First-principles data

amorphous SiO2 with 4.1 OH per nm², reaction O-[C3H9Si]* + InCp → O-In* + [C3H9Si]C5H5 (InCp = (cyclopentadienyl)indium) at a full inhibitor layer of (dimethylamino)trimethylsilane (bound by SiMe3(NMe2) + H* → SiC3H9* + C2H7N; 2.8 per nm²), less one molecule per cell,, 1.45 nm² cell, gas at 10 Pa; transition-state theory on ωB97M-V//r2SCAN+rVV10 (remark: not checked against measurements; one patch of a glass that a learned potential made; the slab has a lower form; with estimated vibrations); log10 of the rate constant from the adsorbed state in s⁻¹ at 250 °C -12.7